Calculated properties

We ran r2SCAN meta-GGA on an O atom (bonded to 1 In and 2 Ga; 3.26 Å from the defect) at an O vacancy holding one H (charge -1; as H on metal; the missing O was bonded to 3 Ga; nearest metals Ga at 1.5 Å, Ga at 2.1 Å, Ga at 2.4 Å, Ga at 3.7 Å and Ga at 3.8 Å) in a-InGaZnO (In:Ga:Zn = 1:4:1) (remark: not checked against measurements; a learned potential made the glass; metals trap two of the electrons, and in HSE06 such forms are almost never as stable as charge +1; without the cell's charged background, about 0.2 eV higher per unit of positive charge; with the core hole its sign may differ) and found that its ΔE$_{B}$(O 1s, initial state) with respect to the pristine-film O average is -0.50 eV and its O 1s binding energy shift without final-state effects, relative to the same atom in the absence of the defect is -0.01 eV. When an O atom (bonded to 4 In; 3.52 Å from the defect) at interstitial H (charge +1; as a hydroxyl; nearest metals Zn at 2.4 Å, In at 2.5 Å, Zn at 2.7 Å, In at 2.8 Å and Ga at 2.8 Å) in a-InGaZnO (In:Ga:Zn = 3:1:2) is calculated with r2SCAN meta-GGA (remark: not checked against measurements; a learned potential made the glass; without the cell's charged background, about 0.2 eV higher per unit of positive charge; with the core hole its sign may differ), the ΔE$_{B}$(O 1s, initial state) with respect to the pristine-film O average is 0.02 eV and the O 1s binding energy shift without final-state effects, relative to the same atom in the absence of the defect is 0.05 eV. We ran r2SCAN meta-GGA on an O atom (bonded to 1 In, 1 Ga and 1 Zn; 3.85 Å from the defect) at an O vacancy (charge 0; the missing O was bonded to 2 In, 1 Ga and 1 Zn; nearest metals Zn at 1.7 Å, Ga at 2.0 Å, In at 2.4 Å, In at 2.6 Å and Ga at 3.2 Å) in amorphous In-Ga-Zn oxide (In:Ga:Zn = 4:1:1) (remark: not checked against measurements; a learned potential made the glass; with the core hole its sign may differ) and found that its ΔE$_{B}$(O 1s, initial state) with respect to the pristine-film O average is -0.34 eV and its O 1s binding energy shift without final-state effects, relative to the same atom in the absence of the defect is -0.16 eV. When an O atom (bonded to 3 In and 1 Ga; 3.83 Å from the defect) at an O vacancy holding one H (charge -1; as H on metal; the missing O was bonded to 2 In and 1 Ga; nearest metals Ga at 1.8 Å, In at 2.0 Å, In at 2.4 Å, In at 3.4 Å and In at 3.5 Å) in amorphous indium-gallium oxide (2:1 In:Ga) is calculated with r2SCAN meta-GGA (remark: not checked against measurements; a learned potential made the glass; it may ionize in a larger cell; metals trap two of the electrons, and in HSE06 such forms are almost never as stable as charge +1; includes a lasting rearrangement of the glass; without the cell's charged background, about 0.2 eV higher per unit of positive charge; with the core hole its sign may differ), the ΔE$_{B}$(O 1s, initial state) with respect to the pristine-film O average is 0.35 eV and the O 1s binding energy shift without final-state effects, relative to the same atom in the absence of the defect is -0.12 eV. When an O atom (bonded to 1 In and 2 Ga; 2.64 Å from the defect) at an O vacancy with one H 2.8 Å away (charge -1; as H on metal; the missing O was bonded to 3 Ga; the metals nearest to the vacant site are Ga at 1.5 Å, Ga at 1.7 Å, Ga at 2.2 Å, Ga at 3.2 Å and Ga at 3.3 Å) in amorphous In-Ga oxide (In:Ga = 1:5) is calculated with r2SCAN meta-GGA (remark: not checked against measurements; a learned potential made the glass; metals trap two of the electrons, and in HSE06 such forms are almost never as stable as charge +1; without the cell's charged background, about 0.2 eV higher per unit of positive charge; with the core hole its sign may differ), the ΔE$_{B}$(O 1s, initial state) with respect to the pristine-film O average is 0.01 eV and the O 1s binding energy shift without final-state effects, relative to the same atom in the absence of the defect is -0.27 eV. We ran r2SCAN meta-GGA on an O atom (bonded to 3 Ga; 2.51 Å from the defect) at an O vacancy with one H 3.3 Å away (charge -1; as H on metal; the missing O was bonded to 2 Ga and 1 Zn; the metals nearest to the vacant site are In at 1.5 Å, Ga at 1.8 Å, Zn at 2.1 Å, In at 3.2 Å and Ga at 3.3 Å) in a-InGaZnO (In:Ga:Zn = 1:2:1) (remark: not checked against measurements; a learned potential made the glass; metals trap two of the electrons, and in HSE06 such forms are almost never as stable as charge +1; without the cell's charged background, about 0.2 eV higher per unit of positive charge; with the core hole its sign may differ) and found that its ΔE$_{B}$(O 1s, initial state) with respect to the pristine-film O average is 0.03 eV and its O 1s binding energy shift without final-state effects, relative to the same atom in the absence of the defect is -0.25 eV. When an O atom (bonded to 1 In and 3 Zn; 2.92 Å from the defect) at interstitial H (charge +1; as a hydroxyl; nearest metals Zn at 2.2 Å, Zn at 2.3 Å, Zn at 2.5 Å, Zn at 2.7 Å and Zn at 2.7 Å) in amorphous indium-zinc oxide (1:3 In:Zn) is calculated with r2SCAN meta-GGA (remark: not checked against measurements; a learned potential made the glass; without the cell's charged background, about 0.2 eV higher per unit of positive charge; with the core hole its sign may differ), the ΔE$_{B}$(O 1s, initial state) with respect to the pristine-film O average is 0.32 eV and the O 1s binding energy shift without final-state effects, relative to the same atom in the absence of the defect is 0.17 eV. We ran r2SCAN meta-GGA on an O atom (bonded to 3 Ga; 2.67 Å from the defect) at interstitial H (charge -1; as H on metal; nearest metals Ga at 1.5 Å, Ga at 2.5 Å, Ga at 3.0 Å, Ga at 3.1 Å and Ga at 3.3 Å) in amorphous In-Ga oxide (In:Ga = 1:2) (remark: not checked against measurements; a learned potential made the glass; usually not the lowest form at this charge; without the cell's charged background, about 0.2 eV higher per unit of positive charge; with the core hole its sign may differ) and found that its ΔE$_{B}$(O 1s, initial state) with respect to the pristine-film O average is -0.15 eV and its O 1s binding energy shift without final-state effects, relative to the same atom in the absence of the defect is -0.24 eV. We ran r2SCAN meta-GGA on an O atom (bonded to 1 Ga and 2 Zn; 3.37 Å from the defect) at an O vacancy holding two H (charge +2; as one H on metal and a hydroxyl; the missing O was bonded to 2 Ga and 1 Zn; nearest metals Ga at 1.7 Å, Zn at 2.0 Å, Ga at 2.9 Å, Zn at 3.0 Å and Ga at 3.3 Å) in amorphous gallium-zinc oxide (1:5 Ga:Zn) (remark: not checked against measurements; a learned potential made the glass; without the cell's charged background, about 0.2 eV higher per unit of positive charge; with the core hole its sign may differ) and found that its ΔE$_{B}$(O 1s, initial state) with respect to the pristine-film O average is -0.26 eV and its O 1s binding energy shift without final-state effects, relative to the same atom in the absence of the defect is 0.15 eV. When an O atom (bonded to 2 Ga and 1 Zn; 3.54 Å from the defect) at an O vacancy holding one H (charge +1; as H on metal; the missing O was bonded to 2 Ga and 1 Zn; nearest metals Ga at 1.7 Å, Zn at 3.0 Å, Ga at 3.0 Å, Ga at 3.2 Å and Ga at 3.5 Å) in amorphous Ga-Zn oxide (Ga:Zn = 2:1) is calculated with r2SCAN meta-GGA (remark: not checked against measurements; a learned potential made the glass; includes a lasting rearrangement of the glass; without the cell's charged background, about 0.2 eV higher per unit of positive charge; with the core hole its sign may differ), the ΔE$_{B}$(O 1s, initial state) with respect to the pristine-film O average is 0.27 eV and the O 1s binding energy shift without final-state effects, relative to the same atom in the absence of the defect is 0.10 eV. When an O atom (bonded to 1 Ga and 2 Zn; 3.00 Å from the defect) at an O vacancy (charge +2; the missing O was bonded to 1 Ga and 3 Zn; nearest metals Zn at 2.0 Å, Zn at 2.0 Å, Ga at 2.2 Å, Zn at 2.8 Å and Ga at 3.0 Å) in a-InGaZnO (In:Ga:Zn = 1:3:6) is calculated with r2SCAN meta-GGA (remark: not checked against measurements; a learned potential made the glass; includes a lasting rearrangement of the glass; without the cell's charged background, about 0.2 eV higher per unit of positive charge; with the core hole its sign may differ), the ΔE$_{B}$(O 1s, initial state) with respect to the pristine-film O average is -0.46 eV and the O 1s binding energy shift without final-state effects, relative to the same atom in the absence of the defect is 0.09 eV. We ran r2SCAN meta-GGA on an O atom (bonded to 1 In and 3 Zn; 3.55 Å from the defect) at an O vacancy holding one H (charge +1; as H on metal; the missing O was bonded to 4 Zn; nearest metals Zn at 1.9 Å, Zn at 1.9 Å, Zn at 2.0 Å, Zn at 2.5 Å and Zn at 3.5 Å) in amorphous indium-zinc oxide (1:2 In:Zn) (remark: not checked against measurements; a learned potential made the glass; without the cell's charged background, about 0.2 eV higher per unit of positive charge; with the core hole its sign may differ) and found that its ΔE$_{B}$(O 1s, initial state) with respect to the pristine-film O average is -0.03 eV and its O 1s binding energy shift without final-state effects, relative to the same atom in the absence of the defect is 0.09 eV.